La2NiIrZn4 [Amm2], Mössbauer signal from 193Ir nuclei | DFT-r2SCAN | Ir Mössbauer ΔEQ: 6.26 mm/s | Vzz(Ir): 37.3 ×10²¹ V/m² | Ir quadrupolar asymmetry parameter ηQ: 0.74
Fr3PbHg2F9 [P-3m1] | DFT-r2SCAN | Vzz(Pb): -0.29 ×10²¹ V/m² | Vzz(Hg): 0.45 ×10²¹ V/m² | Hg quadrupolar asymmetry parameter ηQ: 0.00 | Hg quadrupolar coupling magnitude: 4.20 MHz | highest-frequency Hg NQR line: 2.10 MHz
Ba4MgAg [P4/mmm] | DFT-r2SCAN | Vzz(Mg): 0.07 ×10²¹ V/m² | Mg quadrupolar coupling magnitude: 0.325 MHz | highest-frequency Mg NQR line: 0.097 MHz | Vzz(Ag): 1.33 ×10²¹ V/m²
Cs4KMg3F12 [Im-3m] | DFT-r2SCAN | spin-wave stiffness constant D: 519 meV Å² | A_exch: 0.62 pJ/m
Ba2Ir2Ga2B [C2/m], Mössbauer signal from 193Ir nuclei | DFT-r2SCAN | Ir Mössbauer ΔEQ: 1.70 mm/s | Vzz(Ir): 10.7 ×10²¹ V/m² | Ir quadrupolar asymmetry parameter ηQ: 0.44
Sr2Bi3 [Pnna] | r2SCAN + SOC (remark: The undoped crystal's own electrons and holes change the coefficient by 10 μV/K or more up to 10²¹ per cm³ at 300 K, up to 10²¹ at 600 K and up to 10²¹ at 900 K, and the second set's often at heavier doping and lower temperature too. Those values, of which some even have their sign reversed, hang on the overlap, and on giving electrons and holes the same relaxation time. r2SCAN can close a real gap. HSE06 gives these bands no gap) | intrinsic Seebeck coefficient along the c axis at room temperature: -7 μV K⁻¹
ScMgPt4Ga2 [P4/mmm] | DFT-r2SCAN | Vzz(Pt): -14.0 ×10²¹ V/m² | Pt quadrupolar asymmetry parameter ηQ: 0.33
film of orthorhombic Sr3Sn2O7(100) on pyrite-type PtAs2(110) | r2SCAN+rVV10 with HSE06 band edges | valence-band edge of Sr3Sn2O7 above that of PtAs2: -2.59 eV | conduction-band edge of Sr3Sn2O7 above that of PtAs2: 0.89 eV
MgIn(BO3)2 [R-3] | DFT-r2SCAN | Curie temperature TC: 103 K | spin-wave stiffness constant D: 498 meV Å² | A_exch: 2.0 pJ/m
Be2SnGeAs4 [I-4] | DFT-r2SCAN | r.m.s. amplitude of thermal vibration of As along the c-axis at T = 298 K: 0.080 Å | √⟨u_⊥c²⟩ of As at 298 K: 0.081 Å
PdSb2 on a BAs(001) substrate | r2SCAN with HSE06 band edges (remark: this method failed its lab check) | hole Schottky barrier: 0.71 eV
Sr3Ag3Au [C2/m] | DFT-r2SCAN | Vzz(Au): 16.5 ×10²¹ V/m² | Au quadrupolar asymmetry parameter ηQ: 0.39 | Au quadrupolar coupling magnitude: 219 MHz | highest-frequency Au NQR line: 112 MHz
Ag6AuSn [Pmm2], Mössbauer signal from 197Au nuclei | DFT-r2SCAN | Au Mössbauer ΔEQ: 0.40 mm/s | Vzz(Au): 3.74 ×10²¹ V/m² | Au quadrupolar asymmetry parameter ηQ: 0.33
orthorhombic zirconium(IV) molybdate, neutral Zr vacancy (V_Zr), Zr-rich regime | DFT-r2SCAN | defect formation energy: 15.06 eV
ZnTe (zinc telluride) [P6_3mc], conduction electrons | HSE06 + SOC | (S²σ/τ)_max at T = 600 K: 38 ×10¹⁰ W/(m K² s) | (S²σ/τ)_max at T = 900 K: 71 ×10¹⁰ W/(m K² s)
BaAuGe [P2_13] | DFT-r2SCAN | Vzz(Au): 38.3 ×10²¹ V/m² | Au quadrupolar asymmetry parameter ηQ: 0.00
SrTiSiO5 [C2/c], Nb at the Ti position (Nb_Ti) | r2SCAN with HSE06 band edges (remark: further charges may be stable) | classical hole capture barrier (q = 0): 2.17 eV
NiPt4Au [P4/mmm], 197Au Mössbauer spectrum | DFT-r2SCAN | Au Mössbauer ΔEQ: -0.15 mm/s | Vzz(Au): -1.44 ×10²¹ V/m² | Au quadrupolar asymmetry parameter ηQ: 0.00
PtS2 (platinum disulphide) [R-3m], F at the S position (F_S) | DD-RSH-CAM | transition level ε(0/+1) measured from the VBM: 1.08 eV | transition level ε(0/+1) measured down from the CBM: 1.06 eV
Nb6MnRu [I4/mmm] | DFT-r2SCAN | average spin moment per Mn atom including induced moments: 1.59 μB
ordered FeSe1.5S0.5 [Pm] | DFT-r2SCAN (remark: signs depend on the cell's orientation) | second-order non-linear optical coefficient d33: -7.36 pm/V
WPt2Au [P4/mmm], Mössbauer signal from 197Au nuclei | DFT-r2SCAN | Au Mössbauer ΔEQ: 1.20 mm/s | Vzz(Au): 11.3 ×10²¹ V/m² | Au quadrupolar asymmetry parameter ηQ: 0.00
Na6PuO6 [R-3] | r2SCAN+U | computed Eg (with SOC): 1.87 eV
Sr2HfSnO6 [P2_1/c], free holes | r2SCAN + SOC | (S²σ/τ)_max at room temperature: 26 ×10¹⁰ W/(m K² s) | (S²σ/τ)_max at T = 600 K: 36 ×10¹⁰ W/(m K² s) | (S²σ/τ)_max at T = 900 K: 41 ×10¹⁰ W/(m K² s)